Computed values

When K₃AgSn₃Se₈ in P4/nbm, #125 is calculated with r²SCAN+rVV10, the bulk modulus B is 22 GPa.
When GdRh₂B₂C in I4/mmm, #139 is calculated with r²SCAN, the bulk modulus B is 211 GPa.
We ran r²SCAN on BaPdInSn₂ in I4mm, #107 and found that its bulk modulus B is 59 GPa.
When Y₅Ir in C2/m, #12 is calculated with r²SCAN, the bulk modulus B is 49 GPa.